Simulation summary

## 1T-tin diselenide, free-standing 2D crystal, layer count 4
PBE+D3(BJ) results
avg. NN distance rNN: 2.731 angstrom
thickness d from the bottommost to the topmost atom: 21.24 angstrom
mean interlayer d-spacing: 6.017 angstrom

## TiIrO4 [P21/c, monoclinic], (010)-oriented surface, film 9.7 angstroms in thickness
PBEsol results
avg. NN distance rNN: 1.899 angstrom
distance between the top and bottom atomic planes of the slab: 9.002 angstrom
min. internuclear distance: 1.816 angstrom

## α-sodium disulfide, (10-10)-oriented surface, film 4.4 angstroms in thickness
PBEsol results
avg. NN distance rNN: 2.418 angstrom
distance between the top and bottom atomic planes of the slab: 2.399 angstrom
min. internuclear distance: 2.139 angstrom

## GaB2N3 [Imm2, orthorhombic], (100)-oriented surface, film 8.2 angstroms in thickness
r2SCAN results
avg. NN distance rNN: 1.587 angstrom
distance between the top and bottom atomic planes of the slab: 6.962 angstrom
min. internuclear distance: 1.458 angstrom

## Li2PdGa [F-43m, cubic], (110)-oriented surface, film 6.4 angstroms in thickness
PBEsol results
avg. NN distance rNN: 2.513 angstrom
distance between the top and bottom atomic planes of the slab: 4.756 angstrom
min. internuclear distance: 2.409 angstrom

## ZnSnN2 [Pca21], (100) surface, 5.9 Å film
PBE results
avg. NN distance rNN: 1.970 angstrom
distance between the top and bottom atomic planes of the slab: 3.868 angstrom
min. internuclear distance: 1.908 angstrom

## AlN (aluminum nitride), (10-10)-oriented surface, film 8.0 angstroms in thickness
LDA results
avg. NN distance rNN: 1.813 angstrom
distance between the top and bottom atomic planes of the slab: 6.149 angstrom
min. internuclear distance: 1.761 angstrom

## NbMo2, (10-10) surface slab, roughly 12 Å in thickness, a {211} face of the cubic parent, outermost molybdenum substituted with tungsten
PBEsol results
avg. NN distance rNN: 2.623 angstrom
thickness d from the bottommost to the topmost atom: 9.966 angstrom
distance from a substituted site to the nearest host atom in the film: 2.515 angstrom

## ScAu2 [I4/mmm, tetragonal], (100)-oriented surface, film 5.3 angstroms in thickness
PBEsol results
avg. NN distance rNN: 2.792 angstrom
distance between the top and bottom atomic planes of the slab: 3.386 angstrom
min. internuclear distance: 2.788 angstrom

## ZrNbCN [R3m, rhombohedral], (11-20)-oriented surface, film 9.6 angstroms in thickness
PBEsol results
avg. NN distance rNN: 2.145 angstrom
distance between the top and bottom atomic planes of the slab: 7.968 angstrom
min. internuclear distance: 2.062 angstrom

## PtPdS4 [P2/m, monoclinic], free-standing 2D crystal, layer count 2
rev-vdW-DF2 results
avg. NN distance rNN: 2.394 angstrom
thickness d from the bottommost to the topmost atom: 7.408 angstrom
mean interlayer d-spacing: 4.908 angstrom

## Fe (iron), (110) surface slab, thickness of about 10 Å, with substitution of the outermost Fe by Co
PBE results
avg. NN distance rNN: 2.421 angstrom
thickness d from the bottommost to the topmost atom: 8.023 angstrom
distance from a substituted site to the nearest host atom in the film: 2.414 angstrom